PdZrAs2 (No. 129)
functional: PET-OMat-S (machine-learned potential)
V/N: 17.9 Å^3/atom

Fe4PtNi3 (No. 160)
functional: PET-OMat-S (machine-learned potential)
V/N: 11.8 Å^3/atom